Task: estimate the PBEsol result for orthorhombic Sc6PtCu5(010) (Cmmm) (slab thickness = 6.8 Å).
Answer: surface energy per unit area 1.50 J m⁻²

Task: estimate the HISS result for tetragonal Bi2CuO4(100) (I4/mmm) (slab thickness = 3.9 Å) (remark: doubtful: it includes the strain energy of another functional's geometry).
Answer: surface energy per unit area 0.64 J m⁻²

Task: estimate the TM result for tetragonal CsNa2TaS4(100) (I-42m) (slab thickness = 3.6 Å) (remark: doubtful: it includes the strain energy of another functional's geometry).
Answer: surface energy per unit area 0.31 J m⁻²

Task: estimate the HSE06 result for tetragonal Y5Pd4In(101) (P4/mmm) (slab thickness = 13.7 Å) (remark: doubtful: it includes the strain energy of another functional's geometry).
Answer: surface energy per unit area 1.36 J m⁻²

Q: What does HSE06 give for trigonal Sc3RuPt2(10-10) (P-3m1) (slab thickness = 3.9 Å) (remark: doubtful: it includes the strain energy of another functional's geometry)?
A: The surface energy per unit area is 1.78 J m⁻².

Q: What does PBEsol give for the (110) surface of Pd2NiAu3Sn6 (C2/m) (8.1 Å film)?
A: The surface energy per unit area is 1.01 J m⁻².

Q: What does r2SCAN give for the (11-20) surface of Mg3Ga (P-6m2) (7.9 Å film)?
A: The surface energy per unit area is 0.69 J m⁻².

Q: What does HSE03 give for tetragonal Y4ScAg5(110) (P4/mmm) (slab thickness = 7.4 Å) (remark: doubtful: it includes the strain energy of another functional's geometry)?
A: The surface energy per unit area is 1.07 J m⁻².

Task: estimate the HSE06 result for tetragonal ZrCo2P2(100) (I4/mmm) (slab thickness = 3.7 Å) (remark: doubtful: it includes the strain energy of another functional's geometry).
Answer: surface energy per unit area 1.83 J m⁻²

Task: estimate the r2SCAN result for monoclinic CoCr2Se4(110) (C2/m) (slab thickness = 3.4 Å).
Answer: surface energy per unit area 0.59 J m⁻²

Task: estimate the PET-OMat-S (machine-learned potential) result for tetragonal RuIn3(100) (P42/mnm) (slab thickness = 14.0 Å).
Answer: surface energy per unit area 1.30 J m⁻²

Q: What does PET-OMAD-S (machine-learned potential) give for tetragonal Ca4BiTe2Br(100) (I4/mmm) (slab thickness = 12.5 Å)?
A: The surface energy per unit area is 0.31 J m⁻².

Task: estimate the MACE-MPA-0 (machine-learned potential) result for the (110) surface of Ru3PtGeSi3 (P4mm) (4.2 Å film).
Answer: surface energy per unit area 1.13 J m⁻²

Q: What does rev-vdW-DF2 give for NiAs-type CoS(10-10) (P63/mmc) (slab thickness = 14.3 Å) (remark: doubtful: it includes the strain energy of another functional's geometry)?
A: The surface energy per unit area is 0.83 J m⁻².

Task: estimate the r2SCAN result for hexagonal ThPtIn(10-10) (P-62m) (slab thickness = 19.5 Å).
Answer: surface energy per unit area 1.47 J m⁻²

Task: estimate the HSE06 result for tetragonal Mg3Sc4Cu(110) (P4/mmm) (slab thickness = 6.9 Å) (remark: doubtful: it includes the strain energy of another functional's geometry).
Answer: surface energy per unit area 1.20 J m⁻²

Q: What does PBEsol give for the (010) surface of Mg3S2Se (Cc) (6.1 Å film)?
A: The surface energy per unit area is 0.59 J m⁻².

Q: What does HSE06 give for trigonal Zr4Sn2CN(11-20) (P-3m1) (slab thickness = 6.6 Å) (remark: doubtful: it includes the strain energy of another functional's geometry)?
A: The surface energy per unit area is 1.84 J m⁻².

Task: estimate the r2SCAN+D3(BJ)-ATM result for orthorhombic Na2PtS2(010) (Immm) (slab thickness = 16.5 Å).
Answer: surface energy per unit area 0.67 J m⁻²

Q: What does HSE12s give for the (110) surface of V4CrMn (P4/mmm) (4.1 Å film) (remark: doubtful: it includes the strain energy of another functional's geometry)?
A: The surface energy per unit area is 3.42 J m⁻².

Task: estimate the r2SCAN+SOC result for tetragonal TaMoN(110) (P4/nmm) (slab thickness = 8.7 Å).
Answer: surface energy per unit area 2.56 J m⁻²

Task: estimate the PET-OMat-S (machine-learned potential) result for the (100) surface of Hf2TiC2 (C2/m) (9.5 Å film).
Answer: surface energy per unit area 2.34 J m⁻²

Task: estimate the SG4 result for hexagonal IrB3(11-20) (P-6m2) (slab thickness = 5.8 Å).
Answer: surface energy per unit area 2.33 J m⁻²

Q: What does SevenNet-l3i5 (machine-learned potential) give for orthorhombic LaZnAl(001) (Pnma) (slab thickness = 11.2 Å)?
A: The surface energy per unit area is 0.95 J m⁻².

Q: What does PBEsol give for the (100) surface of EuCo2P2 (I4/mmm) (7.6 Å film)?
A: The surface energy per unit area is 1.56 J m⁻².

Q: What does HSE06 give for tetragonal ZrNiSi(001) (P4/nmm) (slab thickness = 19.0 Å) (remark: doubtful: it includes the strain energy of another functional's geometry)?
A: The surface energy per unit area is 1.73 J m⁻².

Q: What does HSE06 give for the (100) surface of MnB (Cmcm) (7.3 Å film) (remark: doubtful: it includes the strain energy of another functional's geometry)?
A: The surface energy per unit area is 2.62 J m⁻².

Task: estimate the HSE06 result for tetragonal Au5Ag4Zn4(110) (I4/m) (slab thickness = 14.2 Å) (remark: doubtful: it includes the strain energy of another functional's geometry).
Answer: surface energy per unit area 0.95 J m⁻²

Task: estimate the PBEsol result for monoclinic MgSbSe2I(010) (C2/m) (slab thickness = 4.0 Å).
Answer: surface energy per unit area 0.25 J m⁻²

Q: What does PBEsol give for trigonal CoAuCu4Sn6(10-10) (P-3m1) (slab thickness = 10.6 Å)?
A: The surface energy per unit area is 1.01 J m⁻².

Task: estimate the r2SCAN+SOC result for hexagonal Ta3AsP2(11-20) (P-6m2) (slab thickness = 6.6 Å) (remark: doubtful: it includes the strain energy of another functional's geometry).
Answer: surface energy per unit area 2.41 J m⁻²

Task: estimate the r2SCAN result for orthorhombic TiCoAl(001) (Cmcm) (slab thickness = 6.0 Å).
Answer: surface energy per unit area 2.15 J m⁻²